Simulation summary

Ag4Au7Ge (space group P-1, #2) / r2SCAN / Ge 4p orbital occupancy per atom 2.9 / Ge 4p-band center vs. E_F (occupied states) -4.00 eV
CuAg2Au2Zn (space group Pmc2_1, #26) / r2SCAN / Zn 3d orbital occupancy per atom 10 / Zn 3d-band center vs. E_F (occupied states) -7.75 eV
Sr2MgAg2 (space group C2/c, #15) / r2SCAN / Ag 4d orbital occupancy per atom 9.9 / Ag 4d-band center vs. E_F (occupied states) -5.05 eV
Zr3NiRhAuZn3 (space group P-6, #174) / r2SCAN / Zr 4d orbital occupancy per atom 3.3 / Zr 4d-band center vs. E_F (occupied states) -2.22 eV / Ni 3d orbital occupancy per atom 8.8 / Ni 3d-band center vs. E_F (occupied states) -2.19 eV / Rh 4d orbital occupancy per atom 8.4 / Rh 4d-band center vs. E_F (occupied states) -2.98 eV
Ba2YAlO5 (space group P2_1/c, #14) / r2SCAN / Ba 5p orbital occupancy per atom 5.9 / Ba 5p-band center vs. VBM (occupied states) -10.64 eV / Y 4d orbital occupancy per atom 1.3 / Y 4d-band center vs. VBM (occupied states) -1.91 eV / Al 3p orbital occupancy per atom 0.8 / Al 3p-band center vs. VBM (occupied states) -2.46 eV
Sc4IrAl (space group F-43m) / r2SCAN / Sc 3d orbital occupancy per atom 1.8 / Sc 3d-band center vs. E_F (occupied states) -1.60 eV / Ir 5d orbital occupancy per atom 8.2 / Ir 5d-band center vs. E_F (occupied states) -3.03 eV / Al 3p orbital occupancy per atom 2.7 / Al 3p-band center vs. E_F (occupied states) -2.32 eV
YSc2RhGa3Ge2 (space group Amm2, #38) / r2SCAN / Ga 4s orbital occupancy per atom 1.0 / Ga 4s-band center vs. E_F (occupied states) -7.38 eV / Ga 4p orbital occupancy per atom 2.2 / Ga 4p-band center vs. E_F (occupied states) -3.95 eV / Ge 4s orbital occupancy per atom 1.3 / Ge 4s-band center vs. E_F (occupied states) -9.39 eV
Mg2AsH (space group P2_1/m, #11) / r2SCAN / As 4s orbital occupancy per atom 1.8 / As 4s-band center vs. VBM (occupied states) -9.96 eV / As 4p orbital occupancy per atom 5.1 / As 4p-band center vs. VBM (occupied states) -1.68 eV / H 1s orbital occupancy per atom 1.7 / H 1s-band center vs. VBM (occupied states) -3.44 eV
La3Zn7Ga4 (space group C2/m, #12) / r2SCAN / Ga 4s orbital occupancy per atom 1.3 / Ga 4s-band center vs. E_F (occupied states) -6.38 eV / Ga 4p orbital occupancy per atom 2.8 / Ga 4p-band center vs. E_F (occupied states) -2.36 eV
SrCoF4 (space group I4_1/a, #88) / r2SCAN+U / Co 3d orbital occupancy per atom 7.1 / Co 3d-band center vs. VBM (occupied states) -2.15 eV / F 2p orbital occupancy per atom 5.8 / F 2p-band center vs. VBM (occupied states) -3.43 eV
Ni2CuGe4 (space group R-3m, #166) / r2SCAN / Ge 4p orbital occupancy per atom 2.8 / Ge 4p-band center vs. E_F (occupied states) -4.04 eV
Na6ZnSn2 (space group C2/m, #12) / r2SCAN / Zn 3d orbital occupancy per atom 10 / Zn 3d-band center vs. VBM (occupied states) -7.57 eV / Sn 5s orbital occupancy per atom 1.7 / Sn 5s-band center vs. VBM (occupied states) -6.96 eV / Sn 5p orbital occupancy per atom 4.1 / Sn 5p-band center vs. VBM (occupied states) -1.48 eV
RhGeTe (space group P2_1, #4) / r2SCAN / Te 5s orbital occupancy per atom 1.8 / Te 5s-band center vs. VBM (occupied states) -12.01 eV / Te 5p orbital occupancy per atom 4.0 / Te 5p-band center vs. VBM (occupied states) -3.83 eV
TlPb2MnCl8 (space group P2/m, #10) / r2SCAN+U+rVV10 / Mn 3d orbital occupancy per atom 5.2 / Mn 3d-band center vs. VBM (occupied states) -3.53 eV / Cl 3p orbital occupancy per atom 5.5 / Cl 3p-band center vs. VBM (occupied states) -2.81 eV
Ag3Zn4In (space group Pmma, #51) / r2SCAN / Ag 4d orbital occupancy per atom 9.8 / Ag 4d-band center vs. E_F (occupied states) -5.43 eV / Zn 3d orbital occupancy per atom 10 / Zn 3d-band center vs. E_F (occupied states) -7.92 eV / In 5s orbital occupancy per atom 1.6 / In 5s-band center vs. E_F (occupied states) -6.19 eV
Hf4Ta2Zn3C3 (space group C2/c, #15) / r2SCAN / Hf 5d orbital occupancy per atom 3.1 / Hf 5d-band center vs. E_F (occupied states) -2.77 eV / Ta 5d orbital occupancy per atom 4.0 / Ta 5d-band center vs. E_F (occupied states) -2.92 eV / Zn 3d orbital occupancy per atom 9.9 / Zn 3d-band center vs. E_F (occupied states) -7.03 eV